Calculated properties

Crystal & Case & Theory & Remark & Result \\
\hline
gas-phase reaction CH3CH2OH + cyclo[CH2SiH2CH2SiH2] → CH3CH2OSiH2CH2SiH2CH3 & second reactant: a molecular model of a carbosilane ring of two Si; surface modeled: a low-k organosilicate & PW6B95-D3(BJ)//ωB97X-D3(BJ) & not checked against measurements & heat of reaction ΔH at 298 K -173.2 kJ/mol \\
gas-phase reaction AlH2(iPr-amd) → AlH2(CH3) + CH3CH(CH3)NCNCH(CH3)CH3 & iPr-amd: N,N'-diisopropylacetamidinate & ωB97M-V//PBE0-D3(BJ) & not checked against measurements & ΔH$_{rxn}$ at 298 K 270.9 kJ/mol \\
the gas-phase abstraction WO2Cl2 + H → WO2Cl + HCl & - & PBE0-D3(BJ)//ωB97X-D3(BJ) & the same calculation in ωB97M-V missed its lab check on transition metals' reaction enthalpies; strong spin-orbit coupling is left out & heat of reaction ΔH at 298 K 21.8 kJ/mol \\
gas-phase ligand exchange Pt(MeCp)(CH3)3 + SiH2Cl2 → PtH(MeCp)(CH3)2 + SiHCl2CH3 & - & ωB97M-V//ωB97X-D3(BJ) & not checked against measurements & heat of reaction ΔH at 298 K -75.2 kJ/mol; ΔG of reaction at 100 °C and 1 bar -77.7 kJ/mol; ΔG of reaction at 200 °C and 1 bar -78.9 kJ/mol; ΔG of reaction at 300 °C and 1 bar -80.1 kJ/mol; ΔG of reaction at 400 °C and 1 bar -81.4 kJ/mol \\
gas-phase reaction Zr(iPr)(NMe2)3 → ZrH(NMe2)3 + propene & - & ωB97M-V//PBE0-D3(BJ) & not checked against measurements & heat of reaction at 298 K (ΔH, negative if exothermic) 95.1 kJ/mol; Gibbs energy change on reaction at 298 K and 1 bar 46 kJ/mol; Gibbs energy change on reaction at 500 K and 1 bar 11 kJ/mol; Gibbs energy change on reaction at 700 K and 1 bar -24 kJ/mol \\
the gas-phase reaction RuO4 + Si(NH2)(OSiH3)3 → RuO3(OSi(OSiH3)3)(NH2) & second reactant: a molecular model of an amino group on oxide; surface modeled: silicon oxynitride & PBE0-D3(BJ)//ωB97X-D3(BJ) & not checked against measurements; a species has a lower, rearranged form & heat of reaction ΔH at 298 K 36.2 kJ/mol \\
the gas-phase reaction Ta(CH3O)5 → TaH(CH3O)4 + HCHO & - & ωB97M-V//PBE0-D3(BJ) & not checked against measurements & ΔH$_{rxn}$ at 298 K 213.0 kJ/mol \\
protolytic elimination of HCl from RhCl(CO)$_2$ + HCOOH to form Rh(HCOO)(CO)$_2$ in the gas phase & - & ωB97M-V//ωB97X-D3(BJ) & this method missed its lab check on transition metals' reaction enthalpies & heat of reaction ΔH at 298 K -33.6 kJ/mol; ΔG of reaction at 100 °C and 1 bar -17.8 kJ/mol; ΔG of reaction at 200 °C and 1 bar -13.8 kJ/mol; ΔG of reaction at 300 °C and 1 bar -9.9 kJ/mol; ΔG of reaction at 400 °C and 1 bar -6.2 kJ/mol \\